HfNb2VC4(100) slab in I4/mmm, no. 139, 4.4 Å film / hybrid DFT (HSE06) (remark: doubtful) / electron work function 3.27 eV
La2Sc(10-10) slab in R32, no. 155, 7.1 Å film / HSE12s+SOC / density of electronic states g(E) within roughly 0.2 eV on either side of the Fermi level 1.379 states/eV per atom
CsLiTeCl6(11-20) slab in P312, no. 149, 9.9 Å film / DFT (PBEsol) / computed energy gap 1.31 eV
CoPt2Ni, film with its surfaces parallel to the (100) planes, about 9 Å thick ({110} on the underlying tetragonal axes) / hybrid DFT (HSE06) / density of electronic states g(E) within roughly 0.2 eV on either side of the Fermi level 0.312 states/eV per atom / spin polarization near E_F -14.10 % / largest single-site spin moment (m_max) 2.446 μ_B